Computed values

bare Ru(0001), reaction [C5H14NSi]* + Ru(dmpd)2 → dmpd* + [C5H14NSi]Ru(dmpd)* (Ru(dmpd)2 = bis(2,4-dimethylpentadienyl)ruthenium) at a full inhibitor layer of (dimethylamino)trimethylsilane (bound by SiMe3(NMe2) → SiC5H14N* + ½ H2; 1.9 per nm²), 1.57 nm² cell, gas at 10 Pa by transition-state theory on rev-vdW-DF2//r²SCAN+rVV10 (remark: not checked against measurements; from a constrained structure, not a true saddle; with estimated vibrations) => log10 of the rate constant from the adsorbed state in s⁻¹ at 250 °C -23.4